1. EuFe2As2 [I4/mmm]: r2SCAN meta-GGA ρ × λ (worst axis) 78.9 ×10⁻¹⁶ Ω m²
2. Y₂Ni₃PdGe₄ [P4̄m2]: r2SCAN meta-GGA ρ × λ (worst axis) 19.9 ×10⁻¹⁶ Ω m²
3. Zr₂CuAu [P4mm]: r2SCAN meta-GGA ρ × λ (worst axis) 15.9 ×10⁻¹⁶ Ω m²
4. CoTeSe [P3m1]: r2SCAN+rVV10 ρ × λ (worst axis) 28.8 ×10⁻¹⁶ Ω m²
5. Nb₃CrFe₈ [R3m]: r2SCAN meta-GGA ρ × λ (worst axis) 25.9 ×10⁻¹⁶ Ω m², spin polarization of the current -32 %
6. Ti₄W₂Ge₃C₃ [C2/c]: r2SCAN meta-GGA ρ × λ (worst axis) 34.4 ×10⁻¹⁶ Ω m²
7. Ba3PtIn3Sn2 [P-62m]: r2SCAN meta-GGA ρ × λ (worst axis) 38.5 ×10⁻¹⁶ Ω m²
8. NbV₃W₂ [Cmmm]: r2SCAN meta-GGA ρ × λ (worst axis) 6.47 ×10⁻¹⁶ Ω m²
9. Ti3C2 [Fddd]: r2SCAN meta-GGA ρ × λ (worst axis) 34.8 ×10⁻¹⁶ Ω m²
10. Nb₅V₂Mo₅ [C2/m]: r2SCAN meta-GGA ρ × λ (worst axis) 8.96 ×10⁻¹⁶ Ω m²
11. IrPd3In4 [P4/mmm]: r2SCAN meta-GGA ρ × λ (worst axis) 13.1 ×10⁻¹⁶ Ω m²
12. BaLa₅Te₆ [C2/m]: r2SCAN+rVV10 ρ × λ (worst axis) 22.8 ×10⁻¹⁶ Ω m²
13. TiW₆Cr [P4/mmm]: r2SCAN meta-GGA ρ × λ (worst axis) 12.6 ×10⁻¹⁶ Ω m²
14. NbMn2Pt9 [P4/mmm]: r2SCAN meta-GGA ρ × λ (worst axis) 16.6 ×10⁻¹⁶ Ω m², spin polarization of the current 5 %
15. CaTi₂N₃ [Immm]: r2SCAN meta-GGA ρ × λ (worst axis) 29.5 ×10⁻¹⁶ Ω m²
16. ScPtGe [Pnma]: r2SCAN meta-GGA ρ × λ (worst axis) 29.3 ×10⁻¹⁶ Ω m²